Relaxed structures from a DFT study of the gas-phase protolysis Ta(CH3)3Cl2 + PH3 → Ta(CH3)2(PH2)Cl2 + CH4

They can include metastable forms and fragments. Learned potentials proposed many of the starting structures.

A free molecule (2 C, 2 Cl, 8 H, 1 P and 1 Ta atoms, singlet), relaxed in ωB97X-D3(BJ):
14
pbc="F F F"
Ta -0.035 0.102 -0.068
C -2.164 0.168 0.02
H -2.506 1.158 -0.332
H -2.617 -0.605 -0.62
H -2.511 0.033 1.058
C 0.974 -1.583 0.755
H 0.685 -1.74 1.807
H 2.06 -1.377 0.725
H 0.777 -2.5 0.178
Cl -0.061 -0.749 -2.216
Cl 0.133 1.313 1.896
P 1.144 2.059 -1.101
H 2.11 2.33 -0.105
H 2.012 1.392 -1.997

The reactants' complex (3 C, 2 Cl, 12 H, 1 P and 1 Ta atoms, singlet), relaxed in ωB97X-D3(BJ):
19
pbc="F F F"
Ta 0.255 0.944 0.26
C 1.105 -0.406 1.764
H 1.244 -1.471 1.528
H 2.114 0.036 1.88
H 0.591 -0.316 2.733
C -1.124 1.078 -1.44
H -2.105 1.48 -1.144
H -0.616 1.854 -2.046
H -1.273 0.205 -2.092
C 1.372 -0.34 -1.112
H 0.989 -1.35 -1.315
H 2.397 -0.443 -0.713
H 1.447 0.19 -2.078
Cl -1.403 1.725 1.776
Cl 1.683 2.752 0.099
P -1.36 -1.09 0.442
H -2.703 -0.92 0.055
H -1.559 -1.68 1.705
H -1.054 -2.248 -0.302
